Hg₂STe (space group #115), As substitutional on S (As_S), biaxial ε_∥ = -0.5% on (001), doping level 1/8 by SCAN (remark: doubtful: it includes the strain energy of another functional's geometry) => energy of substitution 0.73 eV